Computed values

According to HSE06 on r2SCAN geometries, interstitial Cu at the perfect 60° dislocation in Si (Fd-3m) (Burgers vector 1/2⟨110⟩, line along ⟨110⟩, glide plane (111), core structure: glide set, with a 5/7 ring and its core atoms paired along the line, one defect per 15.4 Å of line) (remark: the same calculation in r2SCAN missed its lab check) has a binding energy to the dislocation (positive = attractive) at a Fermi level 0.23 eV above the VBM of 0.43 eV and a binding energy to the dislocation (positive = attractive) at a Fermi level 0.73 eV above the VBM of 0.43 eV.